## free-standing (101) slab of polar orthorhombic (Pca21) ZrO2 with 8 cation layers, polar direction c, strained -3% along both in-plane directions, no surface passivation, sides designated by the polarization of the bulk-truncated slab
PBEsol on r2SCAN+rVV10 geometries results
remark: not checked against measurements; the film left that phase as it relaxed, and what it became depends on the search
(E_slab − N·E_bulk)/(2A), with E_bulk at the same strain as the slab: 1.642 J m-2
excess energy over the strain-free bulk monoclinic polymorph (P21/c): 560.3 meV per cation
E_vac at the face with positive polarisation charge referenced to E_vac at the face with negative polarisation charge: 0.00 eV

## a free-standing (101) film of 8 cation layers cut from polar orthorhombic (Pca21) HfO2, polar axis c, at -3% biaxial strain, bare, faces named by its polarization as cut
LDA on r2SCAN+rVV10 geometries results
remark: not checked against measurements; the film left that phase as it relaxed, and what it became depends on the search
(E_slab − N·E_bulk)/(2A), with E_bulk at the same strain as the slab: 2.212 J m-2
excess energy over the strain-free bulk monoclinic polymorph (P21/c): 682.4 meV per cation
E_vac at the face with positive polarisation charge referenced to E_vac at the face with negative polarisation charge: 0.00 eV

## free-standing (101) slab of polar orthorhombic (Pca21) Hf0.5Zr0.5O2 with 3 cation layers, polar axis along c, alternating Hf and Zr planes, clean surfaces labeled by the as-cut polarization
one-shot HSE06 on r2SCAN+rVV10 orbitals and geometries results
remark: not checked against measurements; the film left that phase as it relaxed, and what it became depends on the search
slab energy in excess of the bulk crystal divided by the total area of both surfaces: 1.505 J m-2
E_rel (reference: bulk monoclinic P21/c): 1218.4 meV per cation